Simulation summary

Calculations on heavily Cd-doped InAlP₂ (P-4m2) with 6.25% substitution on the In sublattice (6.8×10²⁰ cm⁻³) (ordered alloy, neutral dopants in a periodic supercell, undoped r2SCAN lattice parameters, without SOC) with DFT (r2SCAN) (remark: not checked against measurements) yield an rms hole–impurity matrix element times supercell volume at momentum transfer 0.55 Å⁻¹, 0.19 eV from the band edge of 76 eV Å³.

Calculations on BAs (F-43m) with Ge on 6.25% of the As sites (2.3×10²¹ cm⁻³) (periodic array of neutral dopants, at the undoped r2SCAN lattice, no spin-orbit coupling) with DFT (r2SCAN) (remark: not checked against measurements) yield an rms hole–impurity matrix element times supercell volume at momentum transfer 0.93 Å⁻¹, 0.52 eV from the band edge of 75 eV Å³.

With HSE06 on r2SCAN+rVV10 geometries, we obtain for γ-polytype InSe (R3m) where As occupies 6.25% of the Se sites, dopant density 1.1 × 10²¹ cm⁻³ (bulk layered material, dopants in the neutral charge state, periodically repeated, on the site beside 3 In below the midplane of its layer (along z), pristine-host r2SCAN+rVV10 cell, 3m point symmetry, without SOC) (remark: not checked against measurements; another form is close in energy, and other methods may prefer it) an rms hole–impurity matrix element times supercell volume at momentum transfer 0.37 Å⁻¹, 0.61 eV from the band edge of 240 eV Å³.

With LAK on r2SCAN geometries, we obtain for GaSb (F-43m) with a substitutional magnesium concentration of 1.1×10²¹ cm⁻³ (6.25% of the gallium sublattice) (ordered doping with neutral centers, lattice parameters constrained to undoped r2SCAN+rVV10 values, excluding spin-orbit coupling) (remark: not checked against measurements) an rms hole–impurity matrix element times supercell volume at momentum transfer 0.73 Å⁻¹, 0.32 eV from the band edge of 65 eV Å³.

With TASK on r2SCAN geometries, we obtain for Al-site-doped AlSb (F-43m) with 5.4×10²⁰ Be atoms per cm³ (3.12% of that sublattice) (ordered doping with neutral centers, lattice parameters constrained to undoped r2SCAN+rVV10 values, excluding spin-orbit coupling) (remark: not checked against measurements) an rms hole–impurity matrix element times supercell volume at momentum transfer 0.51 Å⁻¹, 0.21 eV from the band edge of 36 eV Å³.

Calculations on AlAs (F-43m) with a substitutional germanium concentration of 1.4×10²¹ cm⁻³ (6.25% of the arsenic sublattice) (neutral dopants in a periodic supercell, undoped r2SCAN lattice parameters, without SOC) with HSE06 on r2SCAN geometries (remark: not checked against measurements) yield an rms hole–impurity matrix element times supercell volume at momentum transfer 0.78 Å⁻¹, 0.18 eV from the band edge of 140 eV Å³.

With TASK on r2SCAN geometries, we obtain for heavily Zn-doped InAlP₂ (P-4m2) with 6.25% substitution on the Al sublattice (6.8×10²⁰ cm⁻³) (ordered alloy, neutral dopants in a periodic supercell, undoped r2SCAN lattice parameters, without SOC) (remark: not checked against measurements) an rms hole–impurity matrix element times supercell volume at momentum transfer 0.55 Å⁻¹, 0.19 eV from the band edge of 47 eV Å³.

With TASK on r2SCAN geometries, we obtain for Tl-doped 3C-SiC (F-43m, 7.6×10²⁰ cm⁻³, 1.56% of C sites substituted) (neutral dopants in a periodic supercell, undoped r2SCAN lattice parameters, without SOC) (remark: not checked against measurements) an rms hole–impurity matrix element times supercell volume at momentum transfer 0.62 Å⁻¹, 0.14 eV from the band edge of 25 eV Å³.

Calculations on In-site-doped InAs (F-43m) with 2.8×10²⁰ Hg atoms per cm³ (1.56% of that sublattice) (ordered doping with neutral centers, lattice parameters constrained to undoped r2SCAN+rVV10 values, excluding spin-orbit coupling) with DFT (r2SCAN) (remark: not checked against measurements) yield an rms hole–impurity matrix element times supercell volume at momentum transfer 0.45 Å⁻¹, 0.17 eV from the band edge of 71 eV Å³.

Calculations on AlSb (F-43m) with Cd on 6.25% of the Al sites (1.1×10²¹ cm⁻³) (periodic array of neutral dopants, at the undoped r2SCAN+rVV10 lattice, no spin-orbit coupling) with LAK on r2SCAN geometries (remark: not checked against measurements) yield an rms hole–impurity matrix element times supercell volume at momentum transfer 0.72 Å⁻¹, 0.22 eV from the band edge of 130 eV Å³.

With DFT (r2SCAN), we obtain for InSb (F-43m) with Zn on 3.12% of the In sites (4.5×10²⁰ cm⁻³) (periodic array of neutral dopants, at the undoped r2SCAN+rVV10 lattice, no spin-orbit coupling) (remark: not checked against measurements) an rms hole–impurity matrix element times supercell volume at momentum transfer 0.48 Å⁻¹, 0.25 eV from the band edge of 30 eV Å³.

With LAK on r2SCAN geometries, we obtain for BAs (F-43m) with a substitutional carbon concentration of 1.1×10²¹ cm⁻³ (3.12% of the arsenic sublattice) (neutral dopants in a periodic supercell, undoped r2SCAN lattice parameters, without SOC) (remark: not checked against measurements) an rms hole–impurity matrix element times supercell volume at momentum transfer 0.66 Å⁻¹, 0.48 eV from the band edge of 38 eV Å³.